Relaxed structures from a DFT study of N on C's site near the interface of SiO2 on the polar faces of 4H-SiC

They can include metastable forms and reference structures, such as a clean host or a free molecule. Learned potentials proposed many of the starting structures, and made any amorphous part.

A periodic cell (C90H8NO63Si120, charge -1), relaxed in r2SCAN:
282
Lattice="11.0972 0 0 -0.4268 11.089 0 -0.8096 0.6209 25.9901" pbc="T T T"
C 4.06 4.636 0.494
C 4.932 1.635 0.632
C 3.17 7.628 0.623
C 7.959 1.044 0.734
C 0.972 5.301 0.722
C 6.157 6.861 0.695
C 8.276 9.029 0.697
C 2.317 10.562 0.747
C 10.85 0.112 0.755
C 1.889 2.382 0.756
C 10.014 3.053 0.776
C 7.034 3.891 0.767
C 9.182 6.066 0.806
C 0.183 8.288 0.793
C 5.303 9.816 0.772
Si 3.631 2.898 1.233
Si 2.755 5.853 1.166
Si 6.59 2.179 1.345
Si 5.736 5.125 1.292
Si 7.852 7.321 1.35
Si 4.879 8.087 1.331
Si 1.892 8.822 1.337
Si 7.03 10.32 1.272
Si 4.033 11.046 1.346
Si 1.46 0.66 1.379
Si 0.606 3.576 1.382
Si 8.737 4.317 1.382
Si -0.227 6.585 1.429
Si 9.984 9.499 1.373
Si 9.635 1.366 1.491
C 2.752 5.838 3.117
C 6.59 2.149 3.23
C 3.619 2.894 3.161
C 5.726 5.109 3.191
C 7.875 7.315 3.23
C 4.878 8.072 3.212
C 1.903 8.804 3.225
C 7.03 10.307 3.189
C 4.034 11.035 3.227
C 1.469 0.663 3.259
C 9.602 1.386 3.324
C 0.617 3.607 3.257
C 8.734 4.352 3.254
C -0.222 6.571 3.28
C 9.998 9.52 3.254
Si 5.308 3.384 3.837
Si 2.339 4.12 3.821
Si 4.447 6.339 3.82
Si 1.498 7.067 3.847
Si 6.59 8.567 3.833
Si 6.168 0.425 3.858
Si 3.185 1.173 3.854
Si 0.21 1.891 3.917
Si 8.296 2.626 3.888
Si 10.444 4.841 3.889
Si 7.436 5.59 3.851
Si 9.581 7.801 3.884
Si 3.605 9.305 3.86
Si 0.617 10.022 3.877
Si 8.722 10.75 3.896
C 5.31 3.368 5.743
C 2.342 4.115 5.731
C 7.44 5.586 5.742
C 4.452 6.332 5.723
C 1.49 7.061 5.741
C 6.586 8.557 5.734
C 6.159 0.405 5.761
C 3.191 1.152 5.768
C 0.197 1.886 5.793
C 8.294 2.624 5.768
C 10.441 4.84 5.769
C 9.583 7.798 5.766
C 3.605 9.294 5.759
C 0.621 10.018 5.774
C 8.722 10.747 5.775
Si 1.482 0.664 6.404
Si 9.572 1.386 6.39
Si 6.589 2.126 6.38
Si 3.604 2.881 6.386
Si 0.642 3.618 6.384
Si 8.725 4.353 6.372
Si 5.727 5.104 6.359
Si 2.762 5.838 6.382
Si -0.217 6.57 6.371
Si 7.862 7.32 6.361
Si 4.877 8.055 6.371
Si 1.911 8.781 6.387
Si 10.006 9.525 6.396
Si 7.015 10.275 6.397
Si 4.034 11.007 6.352
C 5.723 5.116 8.244
C 7.862 7.331 8.238
C 1.494 0.669 8.291
C 9.581 1.389 8.265
C 6.569 2.115 8.264
C 3.615 2.868 8.284
C 0.64 3.631 8.264
C 8.724 4.353 8.253
C 2.762 5.835 8.283
C -0.209 6.59 8.251
C 4.88 8.081 8.268
C 1.919 8.804 8.279
C 10.007 9.539 8.281
C 7.002 10.284 8.288
N 4.033 11.016 8.29
Si 6.978 3.856 8.845
Si 9.162 6.115 8.832
Si 7.877 0.918 8.909
Si 1.907 2.404 8.915
Si 10.037 3.108 8.857
Si 4.04 4.599 8.921
Si 1.053 5.348 8.913
Si 6.163 6.842 8.891
Si 3.189 7.561 8.909
Si 0.202 8.318 8.907
Si 8.288 9.046 8.904
Si 5.33 9.771 8.932
Si 2.306 10.522 8.928
Si -0.655 11.261 8.912
Si 4.885 1.679 8.964
C 10.049 3.105 10.72
C 6.988 3.857 10.699
C 9.161 6.126 10.685
C 7.88 0.931 10.829
C 1.91 2.417 10.83
C 4.037 4.616 10.829
C 1.051 5.351 10.827
C 6.165 6.837 10.792
C 3.192 7.574 10.823
C 0.196 8.305 10.798
C 8.297 9.055 10.801
C 5.303 9.799 10.823
C 2.34 10.534 10.804
C -0.663 11.28 10.804
C 4.879 1.649 10.867
Si 8.732 4.362 11.12
Si 1.473 0.684 11.414
Si 5.77 5.096 11.401
Si -0.258 6.57 11.406
Si 7.882 7.308 11.397
Si 1.897 8.804 11.425
Si 10.017 9.55 11.404
Si 7.023 10.288 11.444
Si 9.591 1.434 11.457
Si 6.607 2.175 11.459
Si 3.602 2.91 11.504
Si 0.604 3.627 11.462
Si 2.764 5.849 11.46
Si 4.901 8.064 11.468
Si 4.024 11.006 11.494
C 8.739 4.342 12.846
C 1.481 0.68 13.275
C 5.816 5.085 13.285
C -0.285 6.538 13.313
C 7.901 7.276 13.297
C 1.88 8.799 13.304
C 10.016 9.564 13.279
C 7.02 10.284 13.337
C 9.585 1.457 13.441
C 6.62 2.179 13.396
C 0.565 3.629 13.42
C 2.782 5.862 13.371
C 4.917 8.059 13.416
C 4.021 10.982 13.418
C 3.582 2.922 13.47
Si 7.636 5.444 13.818
Si 8.356 2.879 13.905
Si 10.198 4.799 13.873
Si 4.552 6.302 13.932
Si 1.42 7.075 13.908
Si 9.596 7.82 13.859
Si 0.619 10.048 13.894
Si 8.729 10.785 13.94
Si 6.171 0.432 13.976
Si 3.164 1.151 13.973
Si 0.227 1.878 13.997
Si 5.347 3.415 13.966
Si 2.247 4.197 14.049
Si 6.661 8.531 13.971
Si 3.557 9.218 14.043
C 8.721 4.412 15.171
H 1.26 7.15 15.356
O 9.537 7.954 15.494
O 0.674 10.215 15.545
O 6.054 0.431 15.596
O 2.96 1.033 15.609
O 5.501 3.622 15.606
O 4.782 6.166 15.569
O 6.984 8.572 15.61
O 8.731 10.528 15.577
O 0.428 1.662 15.665
O 2.003 4.477 15.673
O 3.328 8.948 15.667
Si 8.483 9.015 16.14
Si 1.532 0.549 16.229
H 8.701 4.454 16.256
Si 5.183 4.913 16.528
H 10.388 1.74 17.083
Si 2.4 5.132 17.107
O 2.44 6.749 17.114
Si 3.078 8.245 17.12
Si 6.215 0.751 17.153
O 7.436 1.792 17.325
O 3.881 4.572 17.43
O 6.276 5.279 17.66
O 8.749 8.968 17.711
O 4.876 1.456 17.754
O 4.541 8.177 17.796
O 1.225 11.507 17.834
O 10.008 1.53 17.949
O 6.075 10.412 17.882
O 2.091 9.105 18.078
O 1.497 4.58 18.333
Si 8.601 2.156 18.385
O 8.725 3.777 18.523
Si 5.574 9.068 18.644
O 8.948 6.487 18.703
Si 8.388 7.994 18.943
Si 1.477 10.329 18.945
O 6.776 8.068 19.055
Si 4.552 2.216 19.152
O 2.99 2.602 19.291
Si 5.881 5.039 19.254
O 5.488 3.484 19.421
Si 8.701 5.081 19.486
Si 1.879 3.705 19.659
H 4.832 5.936 19.729
O 0.061 10.021 19.65
O 8.156 1.454 19.776
O 4.844 9.551 19.989
O 7.226 5.233 20.138
O 0.522 3 20.199
O 2.501 10.673 20.176
O 4.968 1.163 20.297
O 9.046 8.592 20.279
O 9.801 4.876 20.645
Si 4.055 10.765 20.68
Si 10.09 9.698 20.82
O 2.431 4.658 20.879
Si 8.664 1.171 21.28
Si -0.52 3.609 21.298
O 9.251 10.993 21.309
O 9.516 2.483 21.724
O 1.047 6.705 21.748
O -0.23 9.032 22.075
O 7.344 0.935 22.206
Si 1.65 5.257 22.177
O 4.519 10.668 22.229
O 0.409 4.225 22.496
Si 0.194 7.642 22.76
Si 5.62 11.529 23.072
O 9.964 6.799 23.197
O 2.532 5.523 23.504
O 5.216 1.581 23.821
O 1.144 7.918 24.044
O 8.838 4.461 24.089
O 4.097 3.705 24.206
O 2.618 1.585 24.349
O 9.76 2.033 24.309
O 5.079 5.994 24.301
O 3.935 8.186 24.264
O 6.672 8.253 24.272
O 2.381 10.117 24.322
O 8.706 10.38 24.324
O 6.162 10.659 24.305
O -0.002 11.244 24.323
Si 9.589 5.88 24.47
Si 3.678 5.181 24.608
Si 4.069 2.211 24.746
Si 5.319 7.515 24.821
Si 2.441 8.565 24.769
Si 7.316 9.674 24.838
Si 1.498 11.322 24.899
Si 9.632 11.629 24.886
Si 8.797 3.125 25.044
O 7.442 2.146 25.32
O -0.093 5.67 25.278
O 8.544 6.768 25.344
H 0.997 3.014 25.65
H 6.258 4.499 25.663
H -0.648 8.86 25.688
H 4.464 10.444 25.671

A periodic cell (C90H8NO63Si120, net moment 1 μB), relaxed in r2SCAN:
282
Lattice="11.0972 0 0 -0.4268 11.089 0 -0.8096 0.6209 25.9901" pbc="T T T"
C 4.059 4.633 0.5
C 4.931 1.633 0.64
C 3.169 7.625 0.623
C 7.959 1.04 0.733
C 0.971 5.299 0.721
C 6.156 6.861 0.696
C 8.275 9.027 0.698
C 10.85 0.111 0.757
C 1.886 2.38 0.756
C 10.013 3.05 0.779
C 7.032 3.888 0.771
C 9.182 6.065 0.808
C 0.182 8.287 0.796
C 5.303 9.814 0.776
C 2.316 10.559 0.751
Si 3.627 2.896 1.23
Si 2.753 5.851 1.164
Si 6.593 2.174 1.343
Si 5.736 5.127 1.289
Si 7.852 7.32 1.347
Si 4.876 8.084 1.328
Si 1.894 8.818 1.337
Si 7.031 10.32 1.266
Si 4.032 11.042 1.35
Si 1.459 0.659 1.375
Si 0.604 3.577 1.378
Si 8.737 4.316 1.382
Si -0.227 6.583 1.428
Si 9.983 9.498 1.371
Si 9.633 1.364 1.489
C 2.75 5.84 3.12
C 6.592 2.148 3.233
C 3.619 2.894 3.162
C 5.727 5.109 3.191
C 7.875 7.316 3.23
C 4.877 8.071 3.214
C 1.904 8.804 3.228
C 7.031 10.309 3.19
C 4.034 11.034 3.233
C 1.469 0.665 3.259
C 9.601 1.386 3.325
C 0.617 3.607 3.258
C 8.734 4.353 3.257
C -0.222 6.57 3.282
C 9.998 9.519 3.254
Si 5.309 3.385 3.838
Si 2.339 4.122 3.818
Si 7.437 5.591 3.849
Si 4.447 6.338 3.819
Si 1.496 7.068 3.846
Si 6.591 8.568 3.832
Si 6.168 0.426 3.856
Si 3.186 1.174 3.852
Si 0.21 1.893 3.916
Si 8.297 2.629 3.886
Si 10.444 4.842 3.887
Si 9.581 7.801 3.883
Si 3.605 9.306 3.859
Si 0.617 10.023 3.876
Si 8.725 10.749 3.893
C 5.311 3.376 5.743
C 2.343 4.121 5.731
C 7.441 5.592 5.742
C 4.452 6.339 5.724
C 1.492 7.068 5.743
C 6.587 8.563 5.734
C 6.161 0.411 5.763
C 3.19 1.161 5.77
C 0.199 1.892 5.793
C 8.295 2.628 5.768
C 10.442 4.845 5.768
C 9.584 7.803 5.766
C 3.607 9.304 5.765
C 0.621 10.024 5.774
C 8.722 10.752 5.775
Si 1.48 0.667 6.401
Si 9.576 1.391 6.387
Si 6.588 2.135 6.376
Si 3.608 2.89 6.384
Si 0.641 3.624 6.382
Si 8.726 4.358 6.371
Si 5.729 5.11 6.358
Si 2.763 5.842 6.381
Si -0.217 6.575 6.37
Si 7.864 7.324 6.36
Si 4.881 8.061 6.368
Si 1.907 8.789 6.386
Si 10.007 9.528 6.395
Si 7.016 10.276 6.394
Si 4.035 11.017 6.356
C 5.723 5.117 8.243
C -0.209 6.589 8.249
C 7.861 7.333 8.237
C 1.496 0.67 8.29
C 9.582 1.39 8.261
C 6.57 2.115 8.261
C 3.615 2.869 8.283
C 0.642 3.631 8.262
C 8.726 4.354 8.251
C 2.761 5.836 8.282
C 4.879 8.081 8.265
C 1.92 8.806 8.278
C 10.007 9.539 8.281
C 7 10.287 8.286
N 4.033 11.019 8.288
Si 6.982 3.859 8.844
Si 9.162 6.117 8.831
Si 7.878 0.92 8.914
Si 1.907 2.405 8.921
Si 10.039 3.108 8.856
Si 4.039 4.602 8.922
Si 1.052 5.348 8.915
Si 6.164 6.841 8.892
Si 3.188 7.561 8.914
Si 0.198 8.313 8.907
Si 8.289 9.046 8.906
Si 5.328 9.769 8.932
Si 2.308 10.52 8.927
Si -0.658 11.262 8.913
Si 4.887 1.679 8.957
C 10.05 3.101 10.718
C 6.985 3.853 10.695
C 9.161 6.125 10.682
C 7.88 0.928 10.827
C 1.907 2.415 10.83
C 4.037 4.612 10.829
C 1.051 5.348 10.826
C 6.164 6.835 10.79
C 3.192 7.571 10.823
C 0.195 8.302 10.796
C 8.295 9.052 10.801
C 5.302 9.796 10.819
C 2.339 10.532 10.799
C -0.664 11.279 10.803
C 4.878 1.646 10.863
Si 8.732 4.36 11.115
Si 1.472 0.683 11.415
Si 5.77 5.096 11.4
Si -0.259 6.566 11.407
Si 7.881 7.305 11.398
Si 1.897 8.801 11.426
Si 10.015 9.548 11.406
Si 7.023 10.287 11.446
Si 9.589 1.432 11.46
Si 6.609 2.17 11.459
Si 3.598 2.907 11.506
Si 0.603 3.627 11.464
Si 2.763 5.846 11.463
Si 4.899 8.062 11.47
Si 4.023 11.003 11.496
C 8.738 4.342 12.84
C 1.479 0.68 13.272
C 5.815 5.084 13.281
C -0.286 6.538 13.311
C 7.9 7.275 13.296
C 1.879 8.801 13.3
C 10.015 9.563 13.276
C 7.018 10.284 13.335
C 9.584 1.456 13.44
C 6.618 2.179 13.391
C 0.565 3.629 13.419
C 2.782 5.863 13.37
C 4.917 8.059 13.413
C 4.02 10.983 13.413
C 3.582 2.922 13.468
Si 7.636 5.442 13.814
Si 8.355 2.882 13.898
Si 10.195 4.797 13.868
Si 4.553 6.302 13.934
Si 1.42 7.077 13.908
Si 9.595 7.819 13.862
Si 0.617 10.049 13.896
Si 8.728 10.782 13.941
Si 6.17 0.432 13.976
Si 3.163 1.151 13.974
Si 0.226 1.877 14.001
Si 5.347 3.416 13.971
Si 6.661 8.53 13.974
Si 3.555 9.218 14.045
Si 2.246 4.198 14.053
C 8.718 4.411 15.165
H 1.26 7.155 15.355
O 9.535 7.954 15.494
O 0.673 10.216 15.543
O 6.054 0.435 15.592
O 2.959 1.032 15.605
O 5.506 3.626 15.605
O 4.789 6.167 15.565
O 6.984 8.571 15.608
O 8.73 10.527 15.575
O 0.43 1.663 15.664
O 1.995 4.481 15.671
O 3.326 8.945 15.662
Si 8.483 9.016 16.145
Si 1.532 0.549 16.234
H 8.698 4.451 16.251
Si 5.184 4.916 16.532
H 10.393 1.751 17.098
Si 2.397 5.133 17.109
O 2.439 6.75 17.106
Si 3.078 8.246 17.122
Si 6.217 0.75 17.154
O 7.441 1.789 17.32
O 3.878 4.57 17.422
O 6.275 5.283 17.661
O 8.751 8.967 17.713
O 4.879 1.454 17.754
O 4.541 8.178 17.792
O 1.224 11.508 17.835
O 6.079 10.407 17.873
O 10.008 1.527 17.957
O 2.09 9.108 18.074
O 1.496 4.58 18.335
Si 8.6 2.156 18.387
O 8.723 3.778 18.518
Si 5.576 9.067 18.643
O 8.95 6.486 18.7
Si 8.389 7.991 18.946
Si 1.476 10.328 18.948
O 6.777 8.066 19.053
Si 4.554 2.216 19.153
O 2.991 2.602 19.287
Si 5.883 5.04 19.258
O 5.49 3.483 19.417
Si 8.703 5.081 19.485
O 0.059 10.021 19.65
Si 1.879 3.703 19.66
H 4.832 5.934 19.731
O 8.15 1.456 19.778
O 4.846 9.554 19.985
O 7.229 5.234 20.139
O 0.525 2.996 20.201
O 2.501 10.671 20.177
O 4.967 1.163 20.3
O 9.046 8.591 20.282
O 9.803 4.874 20.643
Si 4.055 10.765 20.678
Si 10.088 9.698 20.82
O 2.431 4.655 20.881
Si 8.663 1.171 21.279
Si -0.519 3.606 21.297
O 9.249 10.993 21.31
O 9.515 2.482 21.728
O 1.05 6.706 21.751
O -0.23 9.034 22.077
O 7.346 0.934 22.212
Si 1.648 5.255 22.177
O 4.518 10.665 22.229
O 0.407 4.225 22.498
Si 0.193 7.644 22.757
Si 5.62 11.524 23.07
O 9.964 6.8 23.199
O 2.53 5.519 23.508
O 5.218 1.573 23.83
O 1.14 7.919 24.047
O 8.832 4.462 24.095
O 4.103 3.702 24.216
O 9.764 2.033 24.313
O 5.08 5.99 24.308
O 3.935 8.182 24.266
O 6.676 8.247 24.276
O 2.387 10.117 24.329
O 8.707 10.377 24.329
O 6.16 10.654 24.307
O -0.002 11.238 24.327
O 2.618 1.585 24.36
Si 9.59 5.879 24.468
Si 3.677 5.178 24.605
Si 4.071 2.207 24.747
Si 5.32 7.513 24.818
Si 2.441 8.562 24.764
Si 7.315 9.671 24.835
Si 1.498 11.32 24.898
Si 9.632 11.627 24.883
Si 8.797 3.123 25.042
O 7.444 2.142 25.323
O -0.094 5.664 25.281
O 8.549 6.767 25.349
H 0.995 3.012 25.651
H 6.254 4.495 25.667
H -0.646 8.861 25.691
H 4.463 10.444 25.674

A periodic cell (C90H8NO63Si120, charge +1), relaxed in r2SCAN:
282
Lattice="11.0972 0 0 -0.4268 11.089 0 -0.8096 0.6209 25.9901" pbc="T T T"
C 4.059 4.633 0.503
C 4.93 1.633 0.645
C 3.169 7.624 0.623
C 7.96 1.04 0.732
C 0.97 5.3 0.721
C 6.156 6.862 0.698
C 8.274 9.027 0.698
C 10.85 0.111 0.759
C 1.885 2.381 0.756
C 10.012 3.049 0.781
C 7.031 3.888 0.775
C 9.182 6.066 0.809
C 0.183 8.288 0.8
C 5.302 9.815 0.781
C 2.317 10.559 0.755
Si 3.625 2.897 1.225
Si 2.752 5.851 1.16
Si 6.594 2.172 1.341
Si 5.736 5.129 1.285
Si 7.852 7.32 1.343
Si 4.875 8.083 1.324
Si 1.896 8.817 1.334
Si 7.032 10.321 1.261
Si 1.458 0.66 1.371
Si 0.603 3.578 1.374
Si 8.737 4.316 1.381
Si -0.226 6.584 1.427
Si 9.981 9.498 1.368
Si 4.032 11.042 1.352
Si 9.633 1.364 1.486
C 2.749 5.841 3.123
C 6.593 2.148 3.236
C 3.619 2.895 3.164
C 5.727 5.11 3.192
C 7.874 7.318 3.23
C 4.876 8.072 3.217
C 1.905 8.804 3.232
C 7.031 10.311 3.191
C 4.034 11.034 3.241
C 1.469 0.667 3.26
C 9.601 1.386 3.327
C 0.618 3.607 3.258
C 8.734 4.355 3.259
C -0.222 6.57 3.285
C 9.998 9.52 3.255
Si 3.185 1.176 3.847
Si 5.309 3.387 3.834
Si 2.339 4.124 3.813
Si 7.437 5.593 3.846
Si 4.447 6.339 3.815
Si 1.496 7.069 3.843
Si 6.592 8.568 3.828
Si 6.169 0.427 3.852
Si 0.209 1.895 3.912
Si 8.299 2.631 3.882
Si 10.444 4.843 3.884
Si 9.581 7.802 3.88
Si 3.605 9.306 3.856
Si 0.616 10.024 3.871
Si 8.726 10.75 3.89
C 5.312 3.381 5.742
C 2.343 4.122 5.732
C 7.441 5.595 5.743
C 4.452 6.344 5.727
C 1.494 7.072 5.746
C 6.589 8.564 5.733
C 6.163 0.415 5.768
C 3.187 1.167 5.774
C 0.202 1.895 5.792
C 8.296 2.629 5.769
C 10.443 4.848 5.768
C 9.584 7.806 5.767
C 3.607 9.309 5.773
C 0.619 10.028 5.772
C 8.721 10.755 5.777
Si 1.475 0.665 6.395
Si 9.579 1.394 6.382
Si 6.586 2.144 6.37
Si 3.614 2.897 6.379
Si 0.638 3.628 6.378
Si 8.727 4.361 6.369
Si 5.73 5.114 6.356
Si 2.762 5.842 6.378
Si -0.218 6.577 6.368
Si 7.865 7.325 6.358
Si 4.888 8.063 6.363
Si 1.9 8.795 6.381
Si 10.006 9.529 6.393
Si 7.017 10.272 6.388
Si 4.035 11.025 6.355
C 8.728 4.355 8.248
C 5.723 5.117 8.243
C -0.21 6.586 8.247
C 7.86 7.336 8.237
C 1.499 0.669 8.288
C 9.582 1.391 8.257
C 6.571 2.114 8.258
C 3.617 2.867 8.283
C 0.645 3.628 8.259
C 2.76 5.837 8.28
C 4.877 8.083 8.263
C 1.92 8.808 8.276
C 10.006 9.539 8.281
C 6.995 10.29 8.284
N 4.034 11.021 8.287
Si 6.99 3.864 8.844
Si 9.161 6.116 8.832
Si 7.881 0.921 8.924
Si 1.906 2.406 8.932
Si 10.04 3.109 8.857
Si 4.036 4.609 8.925
Si 1.051 5.347 8.917
Si 6.166 6.836 8.895
Si 3.187 7.56 8.924
Si 0.193 8.305 8.908
Si 8.292 9.045 8.91
Si 5.323 9.771 8.932
Si 2.312 10.517 8.925
Si -0.663 11.264 8.915
Si 4.889 1.674 8.951
C 10.05 3.098 10.716
C 6.983 3.85 10.692
C 9.16 6.123 10.68
C 7.881 0.926 10.828
C 1.906 2.413 10.832
C 4.038 4.609 10.828
C 1.05 5.346 10.825
C 6.164 6.834 10.789
C 3.192 7.567 10.824
C 0.194 8.3 10.794
C 8.293 9.049 10.801
C 5.301 9.794 10.815
C 2.339 10.529 10.792
C -0.665 11.277 10.802
C 4.878 1.641 10.856
Si 8.732 4.358 11.114
Si 1.471 0.682 11.418
Si 5.77 5.095 11.402
Si -0.259 6.563 11.41
Si 7.881 7.301 11.402
Si 1.896 8.797 11.427
Si 10.013 9.546 11.409
Si 7.023 10.285 11.45
Si 9.59 1.43 11.466
Si 6.611 2.167 11.46
Si 3.596 2.904 11.51
Si 0.601 3.626 11.469
Si 2.762 5.843 11.467
Si 4.897 8.059 11.473
Si 4.022 11 11.496
C 8.737 4.341 12.837
C 1.478 0.678 13.269
C 5.814 5.083 13.277
C -0.287 6.537 13.31
C 7.899 7.274 13.295
C 1.878 8.802 13.297
C 10.015 9.561 13.274
C 7.017 10.282 13.333
C 9.584 1.454 13.438
C 6.616 2.178 13.387
C 0.564 3.628 13.417
C 2.782 5.862 13.369
C 4.918 8.06 13.41
C 4.019 10.983 13.405
C 3.583 2.921 13.465
Si 7.635 5.441 13.814
Si 8.355 2.882 13.896
Si 10.194 4.795 13.868
Si 4.554 6.301 13.937
Si 1.419 7.077 13.909
Si 9.594 7.819 13.865
Si 0.616 10.048 13.898
Si 8.728 10.78 13.943
Si 6.168 0.431 13.978
Si 3.162 1.149 13.974
Si 0.226 1.876 14.005
Si 5.347 3.416 13.975
Si 6.661 8.529 13.978
Si 3.554 9.217 14.046
Si 2.244 4.199 14.057
C 8.716 4.409 15.163
H 1.259 7.16 15.355
O 9.534 7.954 15.493
O 0.671 10.217 15.541
O 6.05 0.439 15.589
O 2.959 1.027 15.601
O 5.51 3.628 15.603
O 4.796 6.167 15.562
O 6.985 8.57 15.607
O 8.729 10.525 15.572
O 0.435 1.664 15.661
O 1.988 4.482 15.669
O 3.324 8.942 15.658
Si 1.533 0.548 16.238
H 8.695 4.448 16.249
Si 8.483 9.015 16.151
Si 5.185 4.917 16.537
H 10.401 1.768 17.114
Si 2.394 5.133 17.113
O 2.439 6.75 17.097
Si 3.077 8.246 17.125
Si 6.218 0.748 17.157
O 7.444 1.786 17.315
O 3.875 4.568 17.414
O 6.276 5.285 17.662
O 8.753 8.967 17.715
O 4.879 1.451 17.754
O 4.542 8.177 17.788
O 1.225 11.509 17.836
O 6.081 10.402 17.864
O 10.007 1.523 17.962
O 2.087 9.11 18.07
O 1.495 4.58 18.336
Si 8.598 2.156 18.39
O 8.722 3.778 18.514
Si 5.578 9.065 18.642
O 8.951 6.485 18.699
Si 8.39 7.988 18.95
Si 1.476 10.327 18.951
O 6.777 8.064 19.05
Si 4.554 2.215 19.154
O 2.992 2.603 19.284
Si 5.885 5.04 19.262
O 5.492 3.483 19.412
Si 8.705 5.08 19.484
O 0.057 10.02 19.648
Si 1.88 3.701 19.662
H 4.832 5.933 19.732
O 8.145 1.457 19.779
O 4.848 9.556 19.982
O 7.231 5.233 20.14
O 0.525 2.993 20.203
O 2.501 10.669 20.177
O 4.967 1.164 20.302
O 9.045 8.589 20.285
O 9.805 4.872 20.642
Si 4.055 10.765 20.677
Si 10.087 9.699 20.82
O 2.432 4.654 20.883
Si 8.662 1.172 21.279
Si -0.519 3.604 21.297
O 9.248 10.993 21.311
O 9.514 2.482 21.73
O 1.053 6.707 21.753
O -0.229 9.038 22.078
O 7.347 0.933 22.217
Si 1.647 5.254 22.175
O 4.517 10.663 22.229
O 0.405 4.226 22.5
Si 0.193 7.646 22.753
Si 5.62 11.521 23.068
O 9.965 6.803 23.2
O 2.528 5.517 23.511
O 5.219 1.566 23.837
O 8.828 4.465 24.1
O 1.138 7.921 24.05
O 4.11 3.701 24.225
O 9.767 2.035 24.317
O 5.082 5.988 24.314
O 3.936 8.181 24.268
O 6.68 8.243 24.28
O 2.393 10.119 24.335
O 8.709 10.375 24.333
O 6.158 10.652 24.31
O -0.001 11.235 24.332
O 2.616 1.589 24.369
Si 9.591 5.881 24.465
Si 3.678 5.178 24.601
Si 4.073 2.205 24.746
Si 5.322 7.513 24.815
Si 2.441 8.562 24.759
Si 7.316 9.67 24.831
Si 1.499 11.32 24.898
Si 9.632 11.627 24.88
Si 8.797 3.124 25.039
O 7.445 2.141 25.326
O -0.094 5.66 25.283
O 8.555 6.771 25.353
H 0.994 3.012 25.65
H 6.251 4.494 25.67
H -0.644 8.862 25.694
H 4.46 10.447 25.678
